We ran DFT-r2SCAN on Ru2 Si1 Ta1 (Fm-3m, no. 225) and found that its enthalpy of formation is -0.5 eV atom⁻¹.

When Al2 Au2 Sr1 (I4/mmm, no. 139) is calculated with DFT-r2SCAN, the enthalpy of formation is -0.7 eV atom⁻¹.

We ran DFT-r2SCAN on Pt1 S4 Tl6 Zn4 (P3m1, no. 156) and found that its enthalpy of formation is -0.4 eV atom⁻¹.

We ran rev-vdW-DF2 on Rb3Cl2 (R-3m) and found that its enthalpy of formation is -1.7 eV atom⁻¹.